Calculated properties

HSE06 on r²SCAN+rVV10 geometries gives monoclinic (P21/c) ZrO2 with Ba on 6.25% of the cation sites and Nb on 12.5% of the cation sites (stress-free, one quasi-random Zr26Nb4Ba2O64 cell) (remark: not checked against measurements) a highest occupied state relative to that of the ferroelectric Pca2_1 phase (anion alignment) of -0.18 eV and a conduction band minimum relative to that of the polar Pca21 phase (aligned at the anions) of 0.04 eV.
PBE0-D3(BJ)/SMD//B3LYP-D4 gives the aqueous cleavage of the Si-O bond of SiF3-OAl(OH)2(H2O) (a cluster model of a silicate of Al) by water (helped by H3PO4) (3 further explicit waters, etchant at 1 mol/L, an alternative to the lowest path found, associative path) (remark: this method missed its lab check; the metal has fewer neighbors than in many solids, so may react far more easily than its film; the metal may hold too few waters; forms with a further bridge, which can be much lower, were left out) a largest free energy barrier at 25 °C measured from the reactants or any preceding minimum of 57.3 kJ/mol.
r²SCAN+rVV10 gives the 180° domain wall on (11-20) in wurtzite Al0.667Mg0.167Zr0.167N (the armchair inversion boundary, one random arrangement of 240 sites) a lattice parameter a of a single domain of 3.244 Å and a single-domain lattice parameter c of 5.033 Å.
LAK on r²SCAN geometries predicts that Hf-substituted Zn2SnO4 (P4122) (3.12% Zn-site substitution, [Hf] = 7.7×10²⁰ cm⁻³) (neutral dopant in a periodic supercell, site coordinated by 6 O, undoped r2SCAN lattice parameters, without SOC) (remark: not checked against measurements) has an impurity scattering potential for electrons (rms matrix element times cell volume) at q = 0.63 Å⁻¹ and 1.11 eV from the conduction band edge of 60 eV Å³.
PBEsol predicts that cubic ZrN in Fm-3m, No. 225 (stretched along [100] with all other stress components relaxed to a constant 2 GPa hydrostatic tension, stress and strain in excess of their hydrostatic values) has a true tensile stress at 1% strain of 4.83 GPa, a true tensile stress at 2.5% strain of 11.2 GPa, a true tensile stress at 5% strain of 19.7 GPa and a true tensile stress at 7.5% strain of 25.7 GPa.
rev-vdW-DF2 gives the reaction Rh(C2H4)2(Cp)* → Rh(cyclo[CCHCHCHCH])(C2H4)2* + H* on Rh(211) precovered with 7.3 CO per nm² (in-plane cell area 1.78 nm²) a C–H distance in the transition state, breaking bond of 1.64 Å, a magnitude of the imaginary vibrational wavenumber at the saddle point, slab kept rigid of 722 1/cm, a net Bader charge of the adsorbate at the transition state of 0.14 e and a zero-point energy correction to the forward activation energy of -0.18 eV.
transition-state theory on HSE06-D3(BJ)//r²SCAN+rVV10 predicts that the reaction SiHCl3(g) → SiCl3* + H* (dissociative adsorption; SiCl3 goes to the Sn atom and H to the Ge atom) at neighbouring atoms of two dimers in one row (bare Ge and bare Sn) on clean Ge(001)-(2×1) surface (A = 2.56 nm² per surface cell) (remark: r2SCAN+rVV10 missed its lab check on barriers) has a log10 of the reaction rate per free site in s⁻¹ from the gas at 1 Torr and 300 °C of -0.6, a log10 of the reaction rate per free site in s⁻¹ from the gas at 1 Torr and 400 °C of -0.3, a log10 of the reaction rate per free site in s⁻¹ from the gas at 1 Torr and 500 °C of -0.1, a log10(k/s⁻¹) from the adsorbed state at 300 °C of 5.6, a log10(k/s⁻¹) from the adsorbed state at 400 °C of 6.5 and a log10(k/s⁻¹) from the adsorbed state at 500 °C of 7.2.
r2SCAN gives an interstitial La atom in borosilicate glass with a B:Si ratio of 4:15 (charge state 0, ground-state site in each structural model, averaged over models) (remark: the glass is a bond-switching model) a Bader partial charge of lanthanum of 1.99 e and a total spin moment of the cell of 1 Bohr magnetons.
binary-encounter-Bethe (BEB) theory on G0W0 levels//ωB97X-D3(BJ) predicts that gaseous WHF3 (name: trifluorohydridotungsten) (remark: not checked against measurements) has a Maxwellian EII rate coefficient at kT_e = 2 eV of 1.8e-16 m³/s, a Maxwellian EII rate coefficient at kT_e = 3 eV of 1.4e-15 m³/s, a Maxwellian EII rate coefficient at kT_e = 5 eV of 9e-15 m³/s and a Maxwellian EII rate coefficient at kT_e = 10 eV of 5.1e-14 m³/s.
PBEsol predicts that the band of the antisymmetric deformation of CH3 bonded to C (4 modes per cell) at the reacting site after the step O-H* + GaEt3 → O-GaEt2* + C2H6 on hydroxylated m-HfO2(-111) with 2.3 terminal and 2.3 bridging OH groups per nm² (in-plane cell area of 1.3 nm²) (remark: not checked against measurements; the product may have lower forms) has an infrared intensity per cell for polarization perpendicular to the surface of 9.8 km/mol.
ωB97M-V//ωB97X-D3(BJ) predicts that the gas-phase reaction of V(N(CH3)2)4 with HCOOH to form V(N(CH3)2)3(HCOO) and HN(CH3)2 (remark: this method missed its lab check on transition metals' reaction enthalpies) has a ΔrH(298 K) of -66.3 kJ/mol, a Gibbs free energy of the products relative to the reactants at 100 °C and 1 bar of -68.1 kJ/mol, a Gibbs free energy of the products relative to the reactants at 200 °C and 1 bar of -69.2 kJ/mol, a Gibbs free energy of the products relative to the reactants at 300 °C and 1 bar of -70.3 kJ/mol and a Gibbs free energy of the products relative to the reactants at 400 °C and 1 bar of -71.5 kJ/mol.
r2SCAN predicts that the Al_Y–F_O center in cubic Y2O3 in Ia-3, No. 206 (charge +1, C1 symmetry, atom: the defect's F, with 3 Y and 2 O as neighbours) has a single-atom spring constant k_max along the stiffest direction with all other atoms clamped of 11.6 eV/Å², an on-site force constant along the intermediate principal axis (all other atoms fixed) of 5.88 eV/Å² and a smallest eigenvalue of the on-site force-constant matrix with all other atoms held fixed of 2.87 eV/Å².
LDA gives polar orthorhombic (Pca21) Hf0.75Zr0.25O2 with Ti on 6.25% of the cation sites (stress-free, single Hf23Zr7Ti2O64 special quasirandom structure, collective polarization reversal through the nonpolar tetragonal intermediate) (remark: the same calculation in r2SCAN+rVV10 missed its lab check; real films switch at far lower fields) a theoretical intrinsic coercivity from the steepest slope of the polarization-reversal path, forward of 13.9 MV/cm and an intrinsic coercive field for backward switching, from the steepest slope of the energy path of 17.9 MV/cm.
HSE06 on r²SCAN geometries predicts that a Zn atom (neighbours O at 1.94, 2.02, 2.03 and 2.04 Å; nearest metal In at 3.03 Å; 2.08 Å from the defect) at an O vacancy holding one H (charge 0; as H on metal; the missing O was bonded to 2 Ga and 1 Zn; nearest metals Ga at 1.8 Å, Ga at 1.9 Å, Zn at 2.1 Å, Zn at 3.5 Å and In at 3.7 Å) in a-InGaZnO (In:Ga:Zn = 1:4:1) (remark: not checked against measurements; a learned potential made the glass; it may ionize in a larger cell; the isotropic part lacks core polarization; this form is never the stable one in HSE06) has an isotropic value of the ⁶⁷Zn hyperfine A tensor of 33.3 MHz, a principal value of A(⁶⁷Zn) with the smallest magnitude of 29.8 MHz, a ⁶⁷Zn HFC tensor principal value of intermediate magnitude of 30.6 MHz and a largest-magnitude principal value of the ⁶⁷Zn hyperfine tensor of 39.4 MHz.
HSE06 on r²SCAN geometries gives rutile GeO2 (P42/mnm) with H on 3.12% of the O sites (2.2×10²¹ cm⁻³) (periodic array of neutral dopants, at the undoped r2SCAN lattice, no spin-orbit coupling) (remark: not checked against measurements) a calculated band gap of the pristine host of 3.719 eV.
PBEsol (partly with r²SCAN force constants) + T-matrix and Boltzmann transport predicts that the point defect Ti_Ga in ZB GaAs (charge state -1, 2 unpaired electrons, free-carrier scattering neglected, defect concentration 1 × 10²⁰ cm⁻³) (remark: the same calculation in r2SCAN missed its lab check on dopants that give free carriers; the defect's scattering is probably a little low; leaves out scattering by the defect's spin or reorientation; from a small supercell, whose images affect the defect strongly; the force constants are rough; sensitive to a small gap between the defect's levels) has a lattice thermal conductivity (T = 300 K, boundary mean free path Λb = 20 nm) of 5.06 W/(m·K), a lattice thermal conductivity (T = 300 K, boundary mean free path Λb = 100 nm) of 9.49 W/(m·K) and a lattice thermal conductivity (T = 300 K, boundary mean free path Λb = 1000 nm) of 15.7 W/(m·K).
LAK on r²SCAN geometries predicts that an In atom (bonded to 5 O at 2.06 to 2.45 Å) in a-InGaZnO (In:Ga:Zn = 10:1:1) (quenched sample no. 6, free of defects) (remark: such values missed their lab check, which had only other elements; a learned potential made the glass) has a nuclear quadrupole interaction constant C_Q(¹¹⁵In) of 149 MHz.
rev-vdW-DF2 gives the NbI5* → NbI4* + I* step on Si-terminated NbSi2(10-12) at a N(CH3)2 precoverage of 3.3 nm⁻² (in-plane cell area 1.53 nm²) (remark: the barrier may be too high, as the path starts above the reactants' lowest state; the saddle has no imaginary mode on a rigid slab; the surface itself rearranges; the layer rearranges into a higher form than its reference, and a lower one may exist; the search may have missed a lower arrangement of the layer) a Nb–I distance in the transition state, breaking bond of 3.59 Å, a net Bader charge of the adsorbate at the transition state of -0.87 e and a zero-point energy correction to the forward activation energy of -0.01 eV.
HSE06 on r²SCAN geometries predicts that an In atom (bonded to 4 O; to 5 O without the defect; 2.33 Å from the defect) at an O vacancy holding one H (charge +1; as H on metal; the missing O was bonded to 1 In, 1 Ga and 1 Zn; nearest metals Ga at 1.8 Å, Zn at 1.9 Å, In at 2.3 Å, Ga at 3.2 Å and Ga at 3.5 Å) in a-InGaZnO (In:Ga:Zn = 3:2:1) (remark: such values missed their lab check, which had only other elements; a learned potential made the glass) has a nuclear quadrupole interaction constant C_Q(¹¹⁵In) of -221 MHz.
r²SCAN+rVV10 predicts that a rutile TiO2 supercell (16 formula units) with 1 Bi substituting for Ti and 1 F for O (energetically lowest arrangement found, zero-stress geometry, Fmm2, a_rutile ≤ b_rutile (ideal rutile cell)) (remark: not checked against measurements; the rutile cell can't hold a distortion that may lower it; functionals disagree on whether it's polar; undoped rutile TiO2 comes out much too soft; includes local shifts around the defects) has a mean Ti polar displacement along the a axis of 0.036 Å, a mean polar off-centring of titanium along the b axis of 0.036 Å and a mean polar displacement Δ_Ti along c of 0.000 Å.
PBEsol ΔSCF on r²SCAN+rVV10 geometries gives a surface Zn atom (bonded to H and 3 O; 1.4 Å below the adsorbate-free surface's top heavy atom) beside intact adsorbed trisilylamine on hydroxylated (0001) surface of wurtzite ZnO with 5.6 bridging OH groups per nm² (coverage = 0.92/nm2) (remark: its lab check passed, but had no case like this; the slab has an unscreened polarization field; the slab's own field lowers the top's lines by roughly 0.2 eV against the substrate's; at best metastable, as a reacted form is lower; a bond of the surface opens) a Zn 2p3/2 binding energy shift relative to the substrate peak of 0.32 eV.
optB86b-vdW on r²SCAN geometries gives the point defect Pt_i in orthorhombic TiSi in Pnma, No. 62 (remark: not checked against measurements; it pushes an atom of Si off its site) a solution energy of Pt relative to bulk Pt of 2.90 eV.
LAK on r²SCAN geometries gives an O atom (bonded to 2 Ga and 1 Zn; 3.83 Å from the defect) at an O vacancy (charge +2; the missing O was bonded to 4 Zn; nearest metals Zn at 2.2 Å, Zn at 2.6 Å, Zn at 2.8 Å, Ga at 3.1 Å and Zn at 3.3 Å) in amorphous Ga-Zn mixed oxide with a molar Ga-to-Zn ratio of 1:2 (remark: such values missed their lab check; a learned potential made the glass; includes a lasting rearrangement of the glass) a C_Q (e²qQ/h) of ¹⁷O of 4.48 MHz.
r²SCAN+rVV10 with HSE06 band edges gives the point defect Na_Ge in triclinic ordered GeSe0.75S0.25 in P-1, No. 2 (ordered alloy, host site 2i (neighbors: 1 × S, 2 × Se, ⟨d⟩ = 2.53 Å)) (remark: this method missed its lab check) a maximum stable charge state of 0.00 e and a q_min (lowest stable charge state) of -1 e.